| Crystal | Symmetry | Case | Functional | Remark | Result |
|---|---|---|---|---|---|
| iron nickel platinum nitride (Fe6NiPtN2) | P4/mmm | P4/mmm order with 33% unlike pairs | r2SCAN | - | electronic density of states near the Fermi level (within about 0.4 eV) 0.723 states/eV per atom; spin polarization near E$_F$ -76.49 %; largest atomic spin magnetic moment 2.862 μ_B; ΔE vs. Fm$\bar{3}$m order -3.937 meV per atom |
| BaSrAu3Al4As | Pmm2 | - | MS-PBEl | - | atomic volume 22 Å³/atom |
| HfTaGe | P4/nmm | - | PBEsol | - | atomic volume 18 Å³/atom |
| Na$_2$SnS$_2$Te | Imm2, orthorhombic | fixed Ag$_2$SnS$_2$Te cell | HSE06 | - | calculated lowest direct bandgap 2.645 eV |
| V$_6$CrOsRu$_4$ | Immm, orthorhombic | - | AM05 | - | electronic density of states near the Fermi level (within about 0.4 eV) 1.110 states/eV per atom |
| C$_{40}$H$_{24}$S$_2$ | P$\bar{1}$, triclinic | under 3 GPa pressure | SCC-DFTB+LJ (tight binding) | doubtful | directionally averaged hole effective mass (harmonic mean) 3.079 m_e |
| CaCdMo$_2$O$_8$ | I$\bar{4}$, tetragonal | fixed SrCaMo$_2$O$_8$ cell | vdW-DF-C09 | - | calculated lowest direct bandgap 2.487 eV |
| BiPb$_2$TaO$_6$ | I4/m, tetragonal | - | r2SCAN | - | lowest q = 0 optical phonon frequency ν$_{opt}$ (minus sign if imaginary) -128.0 cm-1 |
| RuPtAl$_2$ | P4/mmm, tetragonal | - | PBEsol | doubtful: two programs disagree under PBEsol | extinction coefficient κ (λ = 193 nm) 1.673 |
| SnGeSe$_2$ | C2/m, monoclinic | - | TM | - | atomic volume 24 Å³/atom |
| Sn$_2$ZrS$_3$Te$_3$ | P3m1, trigonal | -0.8% axial strain in the [11$\bar{2}$0] direction | r2SCAN+rVV10 | - | mean transverse normal strain 0.237 % |
| Hf$_4$C$_2$AsS | P$\bar{6}$m2, hexagonal | -0.5% axial strain in the [0001] direction | r2SCAN | - | electronic density of states near the Fermi level (within about 0.2 eV) 0.330 states/eV per atom; total energy per atom referenced to zero strain 0.289 meV per atom; uniaxial stress σ (positive in tension) -1.401 GPa |
| NbW$_2$O$_6$ | P4$_2$/mnm, tetragonal | - | PBEsol+DMFT | - | maximum long-time d-shell magnetic moment in the paramagnetic phase 0.116 μ_B; largest instantaneous d-electron local moment 1.465 μ_B; mass enhancement factor 1.032 |
| YZr$_8$ | P6/mmm, hexagonal | fixed ScZr$_8$ cell | HSE06 | - | electronic density of states near the Fermi level (within about 0.2 eV) 0.456 states/eV per atom |
| Pb$_4$CdTe$_5$ | C2/m, monoclinic | under 6 GPa pressure | HSE06 | - | unit cell dimension a 14.52 Å; lattice parameter b 4.393 Å; cell length c 10.71 Å; volumetric mass density 8.799 g/cm^3; ⟨d$_{NN}$⟩ 3.052 Å; shortest Cd–neighbor distance in the first coordination shell 2.972 Å |
| Al$_5$H$_9$ | I4mm, tetragonal | - | DD-RSH-CAM | - | calculated lowest direct bandgap 4.165 eV; median of the optical transition energies 6.649 eV |
| RuNi$_6$Pd$_2$ | Immm, orthorhombic | - | GAM | doubtful | electronic density of states near the Fermi level (within about 0.2 eV) 1.145 states/eV per atom; largest atomic spin magnetic moment 1.797 μ_B |
| tetragonal CHN | - | under 2 GPa pressure | rev-vdW-DF2 | - | calculated lowest direct bandgap 5.997 eV |
| LaCoAs | I4$_1$md, tetragonal | - | HSE06 | - | compression modulus 105 GPa |
| LaAgIn$_5$ | P4/mmm, tetragonal | - | PBEsol | - | electronic density of states near the Fermi level (within about 0.2 eV) 0.437 states/eV per atom |
| WAlO4 | C2/m | +3% biaxial strain in the (100) plane | r2SCAN | - | total energy per atom referenced to zero strain 22.90 meV per atom; average in-plane normal stress (+ tensile, − compressive) 12.35 GPa |
| TiRu$_3$ | I4/mmm, tetragonal | - | HSE06 | - | Voigt–Reuss–Hill shear modulus 115.7 GPa; polycrystalline Young's modulus (Hill) 305.4 GPa; C11 365.8 GPa; C12 275.6 GPa; C13 211.5 GPa; C33 418.2 GPa |
| BeZn$_3$TeS$_3$ | R3m, rhombohedral | Cm ordered phase, 50% dissimilar pairs | HSE06 | doubtful: it includes the strain energy of another functional's geometry | ΔE vs. R3m order 0.409 meV per atom |
| TiPdNiAl | P$\bar{6}$m2, hexagonal | -2% isotropic strain within the (10$\bar{1}$0) plane | r2SCAN | doubtful: the differences between the cells may be largely numerical noise or rounding | electronic density of states near the Fermi level (within about 0.2 eV) 0.671 states/eV per atom |